Simulation summary

orthorhombic Pt2NiCdO6 (#65)
functional: r2SCAN+U
zz component of the Cd electric-field-gradient tensor in its principal axis system: 11.8 ×10²¹ V/m²
asymmetry parameter of the electric field gradient at Cd: 0.77
zz component of the Ni electric-field-gradient tensor in its principal axis system: -20.7 ×10²¹ V/m²
asymmetry parameter of the electric field gradient at Ni: 0.02
Ni NQCC (absolute value): 81.0 MHz
highest ν_NQR(Ni): 40.5 MHz

SmRhZn (Pnma)
functional: DFT-r2SCAN
zz component of the Rh electric-field-gradient tensor in its principal axis system: -8.12 ×10²¹ V/m²
asymmetry parameter of the electric field gradient at Rh: 0.80
zz component of the Zn electric-field-gradient tensor in its principal axis system: -2.12 ×10²¹ V/m²
asymmetry parameter of the electric field gradient at Zn: 0.53
Zn NQCC (absolute value): 6.25 MHz
highest ν_NQR(Zn): 1.79 MHz

Ti4RuRh3 (P4/mmm)
functional: DFT-r2SCAN
zz component of the Ru electric-field-gradient tensor in its principal axis system: -0.90 ×10²¹ V/m²
asymmetry parameter of the electric field gradient at Ru: 0.00
Ru NQCC (absolute value): 9.99 MHz
highest ν_NQR(Ru): 3.00 MHz

monoclinic C6H4N2O7U (#5)
functional: r2SCAN+rVV10
zz component of the U electric-field-gradient tensor in its principal axis system: 104 ×10²¹ V/m²
asymmetry parameter of the electric field gradient at U: 0.28

orthorhombic GaMnCr2N (#25)
functional: DFT-r2SCAN
zz component of the Mn electric-field-gradient tensor in its principal axis system: -9.24 ×10²¹ V/m²
asymmetry parameter of the electric field gradient at Mn: 0.08
Mn NQCC (absolute value): 73.7 MHz
highest ν_NQR(Mn): 22.1 MHz
zz component of the Ga electric-field-gradient tensor in its principal axis system: 1.26 ×10²¹ V/m²
asymmetry parameter of the electric field gradient at Ga: 0.91

Sr4MnAs4 (P42/nmc)
functional: r2SCAN+rVV10
zz component of the Sr electric-field-gradient tensor in its principal axis system: 2.44 ×10²¹ V/m²
asymmetry parameter of the electric field gradient at Sr: 0.02
Sr NQCC (absolute value): 18.0 MHz
highest ν_NQR(Sr): 3.00 MHz
zz component of the Mn electric-field-gradient tensor in its principal axis system: 1.47 ×10²¹ V/m²
asymmetry parameter of the electric field gradient at Mn: 0.00

orthorhombic GaPt3La2 (#69)
functional: DFT-r2SCAN
zz component of the Ga electric-field-gradient tensor in its principal axis system: 13.7 ×10²¹ V/m²
asymmetry parameter of the electric field gradient at Ga: 0.12
Ga NQCC (absolute value): 56.7 MHz
highest ν_NQR(Ga): 28.4 MHz

monoclinic GaZn3Ba3 (#12)
functional: DFT-r2SCAN
zz component of the Ga electric-field-gradient tensor in its principal axis system: -2.70 ×10²¹ V/m²
asymmetry parameter of the electric field gradient at Ga: 0.25
Ga NQCC (absolute value): 11.2 MHz
highest ν_NQR(Ga): 5.64 MHz

triclinic C14H28N2O12Zn (#2)
functional: r2SCAN+rVV10
zz component of the N electric-field-gradient tensor in its principal axis system: -7.35 ×10²¹ V/m²
asymmetry parameter of the electric field gradient at N: 0.21
N NQCC (absolute value): 3.63 MHz
highest ν_NQR(N): 2.92 MHz
zz component of the Zn electric-field-gradient tensor in its principal axis system: 4.76 ×10²¹ V/m²
asymmetry parameter of the electric field gradient at Zn: 0.44

tetragonal Tl2Pd (#140)
functional: DFT-r2SCAN
zz component of the Pd electric-field-gradient tensor in its principal axis system: -4.57 ×10²¹ V/m²
asymmetry parameter of the electric field gradient at Pd: 0.00
Pd NQCC (absolute value): 72.9 MHz
highest ν_NQR(Pd): 21.9 MHz
zz component of the Tl electric-field-gradient tensor in its principal axis system: -28.7 ×10²¹ V/m²
asymmetry parameter of the electric field gradient at Tl: 0.71

LaHfNi2 (P4/mmm)
functional: DFT-r2SCAN
zz component of the La electric-field-gradient tensor in its principal axis system: -24.9 ×10²¹ V/m²
asymmetry parameter of the electric field gradient at La: 0.00
La NQCC (absolute value): 124 MHz
highest ν_NQR(La): 26.5 MHz
zz component of the Hf electric-field-gradient tensor in its principal axis system: 20.4 ×10²¹ V/m²
asymmetry parameter of the electric field gradient at Hf: 0.00

monoclinic ReLiBr6 (#12)
functional: r2SCAN+rVV10
zz component of the Li electric-field-gradient tensor in its principal axis system: 0.15 ×10²¹ V/m²
asymmetry parameter of the electric field gradient at Li: 0.10
Li NQCC (absolute value): 0.147 MHz
highest ν_NQR(Li): 0.074 MHz
zz component of the Re electric-field-gradient tensor in its principal axis system: 6.47 ×10²¹ V/m²
asymmetry parameter of the electric field gradient at Re: 0.03

K3LuF6 (C2/m)
functional: DFT-r2SCAN
zz component of the Lu electric-field-gradient tensor in its principal axis system: -3.11 ×10²¹ V/m²
asymmetry parameter of the electric field gradient at Lu: 0.72
Lu NQCC (absolute value): 263 MHz
highest ν_NQR(Lu): 53.2 MHz

trigonal HgLaRbCl6 (#163)
functional: r2SCAN+rVV10
zz component of the Rb electric-field-gradient tensor in its principal axis system: -0.025 ×10²¹ V/m²
asymmetry parameter of the electric field gradient at Rb: 0.00
Rb NQCC (absolute value): 0.082 MHz
highest ν_NQR(Rb): 0.041 MHz
zz component of the La electric-field-gradient tensor in its principal axis system: 1.17 ×10²¹ V/m²
asymmetry parameter of the electric field gradient at La: 0.00

trigonal V2BaF6 (#162)
functional: r2SCAN+U
zz component of the Ba electric-field-gradient tensor in its principal axis system: -9.31 ×10²¹ V/m²
asymmetry parameter of the electric field gradient at Ba: 0.00
Ba NQCC (absolute value): 53.1 MHz
highest ν_NQR(Ba): 26.6 MHz
zz component of the V electric-field-gradient tensor in its principal axis system: 0.42 ×10²¹ V/m²
asymmetry parameter of the electric field gradient at V: 0.00

rhombohedral CeLi8O6 (#148)
functional: DFT-r2SCAN
zz component of the Ce electric-field-gradient tensor in its principal axis system: -12.4 ×10²¹ V/m²
asymmetry parameter of the electric field gradient at Ce: 0.00
zz component of the O electric-field-gradient tensor in its principal axis system: -1.69 ×10²¹ V/m²
asymmetry parameter of the electric field gradient at O: 0.37
O NQCC (absolute value): 1.05 MHz
highest ν_NQR(O): 0.307 MHz